- BiIn2Mg (space group P4/mmm): LDA (remark: doubtful) density of states within about 0.4 eV of the Fermi level 0.435 states/eV per atom
- Ba2Bi2Mg(100) (space group Cmc21), 9.9 Å film: LDA electron affinity 3.29 eV
- Ba3LaS4(010) (space group P2/c), 8.7 Å film: r2SCAN+SOC (remark: doubtful: it includes the strain energy of another functional's geometry) surface energy 0.70 J/m2
- HfIr9Sc2 (space group P4/mmm), neutral Hf on the Ir site (Hf(Ir)) (site 2 of 4), 24-atom cell: r2SCAN mean outward shift of the defect site's first shell of neighbours 0.057 Å, largest shift of a host atom 0.186 Å
- CdHg2S3 (space group C2), neutral Hg vacancy defect (Vac(Hg)), 24-atom cell: r2SCAN+SOC computed widest gap near the Fermi level 1.494 eV, computed gap between filled and empty levels 1.494 eV
- GeIn4Se8Sn (space group R3m), neutral In on the Se site (In(Se)) (next to 1 Ge and 3 In), 28-atom cell: PBEsol density of states within about 0.4 eV of the Fermi level 0.276 states/eV per atom
- AsPdY (space group P4/nmm), As-site P (P(As)), 1 in 8: HSE06 density of states within about 0.4 eV of the Fermi level 0.059 states/eV per atom
- ordered MgSe0.5Te0.5 (space group R-3m), neutral Mg self-interstitial (Mg(i)), 52-atom cell: r2SCAN largest shift of a host atom 0.440 Å